1. TiNbAl4 (F-43m): DFT-PBEsol volume 16 Å³ per atom
2. Fe3As2 (iron arsenide) (P-3m1, #164): DFT-PBEsol transverse speed of sound in a polycrystal 2.746 km/s, elastic Debye temperature 393.1 K